First-principles data

- Sc6BiO12 [R-3]: HSE density of states within about 0.4 eV of the Fermi level 0.427 states/eV per atom
- Rh3NiGa2 [P4/mmm], germanium incorporated on the gallium sublattice, on 1 of 8 sublattice sites: GGA-PBEsol lattice constant a 2.993 Å, lattice constant c 8.723 Å, mean distance from the doped site to its 14 nearest neighbours 2.738 Å, change in volume per atom 0.164 %
- BaPd2Al9 [P6/mmm], Ni substituting for Pd, 1 in 4: BLYP density of states within about 0.4 eV of the Fermi level 0.350 states/eV per atom
- Ba2Sr2PBr5 [Immm]: OFR2 calculated band gap 2.03 eV
- H6SeSBr2 [R3m]: PBEsol+D3 (remark: doubtful: it relaxed to a cell whose proportions differ from the given one's by over 8%) hole mass (harmonic mean over directions) 0.663 m_e, shear modulus (Hill average) 10.87 GPa, Young's modulus (Hill average) 28.52 GPa, elastic constant C11 58.76 GPa, elastic constant C12 20.57 GPa, elastic constant C13 18.20 GPa
- LaPtAs [P6_3/mmc], germanium incorporated on the arsenic sublattice, on 1 of 12 sublattice sites: HSE density of states within about 0.4 eV of the Fermi level 0.164 states/eV per atom
- InGaP2 [Cm], (010) facet, 6.0 Å thick film: HISS ionization potential 5.98 eV
- Si4C [I41/amd], (110) surface, 9.9 Å film: r2SCAN+D3(BJ)-ATM density of states within about 0.2 eV of the Fermi level 0.199 states/eV per atom